Simulation summary

SnSrSb₂ [#122] (temperature: 300, bands: hse06, doping: 20) was studied in Boltzmann transport at a constant relaxation time (r2SCAN's bands fitted to HSE06's, with spin-orbit coupling), where its CRTA Seebeck coefficient α at a p-type carrier density of 10²⁰ cm⁻³ and 300 K equals 40 μV K⁻¹, its conductivity effective mass at a hole concentration of 10²⁰ cm⁻³ and 300 K equals 0.32 m₀, its p-type Fermi surface complexity factor N_v*K* at 10²⁰ cm⁻³ and 300 K equals 0.9, its maximum p-type power factor at 300 K (τ = 10 fs) equals 2.3 μW/(cm K²), its (S²σ)_max for hole doping along the highest-PF axis (CRTA, τ = 10 fs, T = 300 K) equals 4.6 μW/(cm K²) and its p-type PF_best/PF_worst at 300 K and the optimal doping for the best axis equals 3.9. Within Boltzmann transport at a constant relaxation time (r2SCAN's bands fitted to HSE06's, with spin-orbit coupling), CuBiTeSe [#160] (temperature: 300, bands: hse06, doping: 20) is found to have a CRTA Seebeck coefficient α at a p-type carrier density of 10²⁰ cm⁻³ and 300 K of 111 μV K⁻¹, a conductivity effective mass at a hole concentration of 10²⁰ cm⁻³ and 300 K of 0.49 m₀, a p-type Fermi surface complexity factor N_v*K* at 10²⁰ cm⁻³ and 300 K of 2.4, a maximum p-type power factor at 300 K (τ = 10 fs) of 7.2 μW/(cm K²), a (S²σ)_max for hole doping along the highest-PF axis (CRTA, τ = 10 fs, T = 300 K) of 9.8 μW/(cm K²) and a p-type PF_best/PF_worst at 300 K and the optimal doping for the best axis of 4.8. Within Boltzmann transport at a constant relaxation time (r2SCAN's bands fitted to HSE06's, with spin-orbit coupling), MoHfTe₂SeS [#164] (temperature: 300, bands: hse06, doping: 20) is found to have a CRTA Seebeck coefficient α at a p-type carrier density of 10²⁰ cm⁻³ and 300 K of 153 μV K⁻¹, a conductivity effective mass at a hole concentration of 10²⁰ cm⁻³ and 300 K of 1.55 m₀, a p-type Fermi surface complexity factor N_v*K* at 10²⁰ cm⁻³ and 300 K of 0.9, a maximum p-type power factor at 300 K (τ = 10 fs) of 5.0 μW/(cm K²), a (S²σ)_max for hole doping along the highest-PF axis (CRTA, τ = 10 fs, T = 300 K) of 7.6 μW/(cm K²) and a p-type PF_best/PF_worst at 300 K and the optimal doping for the best axis of 1000. Within Boltzmann transport at a constant relaxation time (r2SCAN's bands fitted to HSE06's, with spin-orbit coupling), HgCuAgGeTe₄ [#82] (temperature: 300, bands: hse06, doping: 20) is found to have a CRTA Seebeck coefficient α at a p-type carrier density of 10²⁰ cm⁻³ and 300 K of 83 μV K⁻¹, a conductivity effective mass at a hole concentration of 10²⁰ cm⁻³ and 300 K of 0.47 m₀, a p-type Fermi surface complexity factor N_v*K* at 10²⁰ cm⁻³ and 300 K of 1.5, a maximum p-type power factor at 300 K (τ = 10 fs) of 4.5 μW/(cm K²), a (S²σ)_max for hole doping along the highest-PF axis (CRTA, τ = 10 fs, T = 300 K) of 4.9 μW/(cm K²) and a p-type PF_best/PF_worst at 300 K and the optimal doping for the best axis of 1.1. cubic inverse perovskite Sr₃SiO (temperature: 300, bands: hse06, doping: 20) was studied in Boltzmann transport at a constant relaxation time (r2SCAN's bands fitted to HSE06's, with spin-orbit coupling), where its CRTA Seebeck coefficient α at a p-type carrier density of 10²⁰ cm⁻³ and 300 K equals 57 μV K⁻¹, its conductivity effective mass at a hole concentration of 10²⁰ cm⁻³ and 300 K equals 0.16 m₀, its p-type Fermi surface complexity factor N_v*K* at 10²⁰ cm⁻³ and 300 K equals 4.0, its maximum p-type power factor at 300 K (τ = 10 fs) equals 6.3 μW/(cm K²), its (S²σ)_max for hole doping along the highest-PF axis (CRTA, τ = 10 fs, T = 300 K) equals 6.3 μW/(cm K²) and its p-type PF_best/PF_worst at 300 K and the optimal doping for the best axis equals 1.0. Hg₂SeS [#122] (temperature: 300, bands: hse06, doping: 20) was studied in Boltzmann transport at a constant relaxation time (r2SCAN's bands fitted to HSE06's, with spin-orbit coupling), where its CRTA Seebeck coefficient α at a p-type carrier density of 10²⁰ cm⁻³ and 300 K equals 129 μV K⁻¹, its conductivity effective mass at a hole concentration of 10²⁰ cm⁻³ and 300 K equals 0.62 m₀, its p-type Fermi surface complexity factor N_v*K* at 10²⁰ cm⁻³ and 300 K equals 2.3, its maximum p-type power factor at 300 K (τ = 10 fs) equals 8.1 μW/(cm K²), its (S²σ)_max for hole doping along the highest-PF axis (CRTA, τ = 10 fs, T = 300 K) equals 8.2 μW/(cm K²) and its p-type PF_best/PF_worst at 300 K and the optimal doping for the best axis equals 1.0. Ra3PbO [P63/mmc] (temperature: 300, bands: hse06, doping: 20) was studied in Boltzmann transport at a constant relaxation time (r2SCAN's bands fitted to HSE06's, with spin-orbit coupling), where its CRTA Seebeck coefficient α at a p-type carrier density of 10²⁰ cm⁻³ and 300 K equals 62 μV K⁻¹, its conductivity effective mass at a hole concentration of 10²⁰ cm⁻³ and 300 K equals 0.38 m₀, its p-type Fermi surface complexity factor N_v*K* at 10²⁰ cm⁻³ and 300 K equals 1.3, its maximum p-type power factor at 300 K (τ = 10 fs) equals 3.4 μW/(cm K²), its (S²σ)_max for hole doping along the highest-PF axis (CRTA, τ = 10 fs, T = 300 K) equals 4.5 μW/(cm K²) and its p-type PF_best/PF_worst at 300 K and the optimal doping for the best axis equals 3.5. La2BiO2 [Cmce] (temperature: 300, bands: hse06, doping: 20) was studied in Boltzmann transport at a constant relaxation time (r2SCAN's bands fitted to HSE06's, with spin-orbit coupling), where its CRTA Seebeck coefficient α at a p-type carrier density of 10²⁰ cm⁻³ and 300 K equals 169 μV K⁻¹, its conductivity effective mass at a hole concentration of 10²⁰ cm⁻³ and 300 K equals 0.21 m₀, its p-type Fermi surface complexity factor N_v*K* at 10²⁰ cm⁻³ and 300 K equals 21.1, its maximum p-type power factor at 300 K (τ = 10 fs) equals 39.2 μW/(cm K²), its (S²σ)_max for hole doping along the highest-PF axis (CRTA, τ = 10 fs, T = 300 K) equals 66.5 μW/(cm K²) and its p-type PF_best/PF_worst at 300 K and the optimal doping for the best axis equals 246.8.